Simulation summary

MgLaAgSi₂ (I4̄m2); PET-MAD-S 1.6 (machine-learned potential) (remark: without LO-TO splitting); top zone-centre optical mode 389 cm-1